Simulation summary

Within PET-MAD-S 1.6 (machine-learned potential), the (100) surface of tetragonal NaLiAsPN₄ in I4̄, no. 82 (thickness t = 9.9 Å) is found to have a surface energy of 1.87 J/m².